Computed values

| crystal | space group | case | functional | result |
|---|---|---|---|---|
| Pt4Cu2InGa | No. 139 | - | GGA-PBEsol | volume 15 Å³ per atom |
| Sn4H8N2S2 | No. 15 | -2% biaxial strain in the (001) plane | r2SCAN+rVV10 | volume 16 Å³ per atom |
| PdPtNi4B2 | No. 38 | +0.8% biaxial strain in the (001) plane | optB88-vdW | computed band gap 0.0 eV |
| chrysene (C18H12) | - | - | r2SCAN+D3(BJ) | mean electron mass 1.27 electron masses |